DFT results

compound, symmetry, functional, result
Ca4Cu3Si, Pmm2, r²SCAN, Si-site V_zz 2.88 ×10²¹ V/m²; η_Q(Si) 0.04
Ac(OH)2Cl, P21/m, r²SCAN, Ac-site V_zz 23.9 ×10²¹ V/m²; η_Q(Ac) 0.19; Cl-site V_zz 1.50 ×10²¹ V/m²; η_Q(Cl) 0.66; magnitude of the Cl quadrupole coupling constant 2.95 MHz; highest nuclear quadrupole resonance frequency of chlorine 1.58 MHz
Pd2Pt3Ga2, C2/m, r²SCAN, Pd-site V_zz 2.40 ×10²¹ V/m²; η_Q(Pd) 0.31; magnitude of the Pd quadrupole coupling constant 38.4 MHz; highest nuclear quadrupole resonance frequency of palladium 11.3 MHz; Ga-site V_zz 4.93 ×10²¹ V/m²; η_Q(Ga) 0.50
YFeGe2O7, C2/m, r2SCAN+U, Y-site V_zz -15.2 ×10²¹ V/m²; η_Q(Y) 0.67; Fe-site V_zz -4.93 ×10²¹ V/m²; η_Q(Fe) 0.45
LaOsN3, P21/c, r²SCAN, La-site V_zz 13.9 ×10²¹ V/m²; η_Q(La) 0.13; magnitude of the La quadrupole coupling constant 69.3 MHz; highest nuclear quadrupole resonance frequency of lanthanum 14.8 MHz
MnAlTeO6, C2/c, r2SCAN+U, Mn-site V_zz -4.93 ×10²¹ V/m²; η_Q(Mn) 0.58; magnitude of the Mn quadrupole coupling constant 39.3 MHz; highest nuclear quadrupole resonance frequency of manganese 11.1 MHz; Al-site V_zz -2.02 ×10²¹ V/m²; η_Q(Al) 0.37
Ca3IrCu, Pmmn, r²SCAN, Cu-site V_zz 3.67 ×10²¹ V/m²; η_Q(Cu) 0.63; magnitude of the Cu quadrupole coupling constant 19.5 MHz; highest nuclear quadrupole resonance frequency of copper 10.4 MHz
Hf2WB6, P6/mmm, r²SCAN, Hf-site V_zz 9.84 ×10²¹ V/m²; η_Q(Hf) 0.00; magnitude of the Hf quadrupole coupling constant 802 MHz; highest nuclear quadrupole resonance frequency of hafnium 172 MHz; W-site V_zz 4.41 ×10²¹ V/m²; η_Q(W) 0.00